First-principles data

Crystal & Symmetry & Functional & Remark & Atomic volume [A^3/atom] \\
\hline
Ag2CuSSe3Ta & Cm, no. 8 & r²SCAN & - & 26.8 \\
Cs4IrOS3 & P1, no. 1 & SevenNet-0 (machine-learned potential) & not the ground state & 33.9 \\
K2TlCl3 & Immm & HSE06 & - & 32.8 \\
BaCoGe & P4/nmm, no. 129 & PET-OMat-S (machine-learned potential) & - & 27.2 \\